crystal  space group  functional  lowest optical phonon at the zone centre (negative if imaginary) [cm⁻¹]  mean electronic relative permittivity  long-wavelength refractive index (mean over directions)  birefringence (extraordinary less ordinary index)
Be5S4Te  I-4m2  r2SCAN  99.83  5.433  2.331  -0.022